Calculated properties

## SrPdGe3 (I4mm), (001) surface, ending in half a plane of Sr over Pd
DFT-r2SCAN results
work function: 2.0 eV

## hexagonal AuYSi(0001) surface (P63/mmc, no. 194), Y-terminated, with AuSi beneath
DFT-r2SCAN results
work function: 3.6 eV

## tetragonal Ag4ScY3(001) surface (P4/mmm, no. 123), Ag-terminated, with Y and Ag beneath
DFT-r2SCAN results
work function: 4.0 eV

## rhombohedral Pd4Y3(10-11) surface (R-3, no. 148), Pd-terminated, with Y, Pd and Y beneath
DFT-r2SCAN results
work function: 3.6 eV

## cubic V3Te(110) surface (Pm-3n, no. 223), terminated by a half-occupied layer of Te, with V beneath
DFT-r2SCAN results
work function: 4.0 eV

## cubic Bi4Au3La3(110) surface (I-43d, no. 220), terminated by a half-occupied layer of Bi, with LaAu beneath
r2SCAN+rVV10 results
work function: 4.2 eV

## hexagonal ZnV4GeC2(10-11) surface (P-6m2, no. 187), V-terminated, with C beneath
DFT-r2SCAN results
work function: 3.5 eV

## Sr2Zn4AlSi3 (P-4m2), (001) surface, ending in half a plane of Sr over Zn
DFT-r2SCAN results
work function: 2.2 eV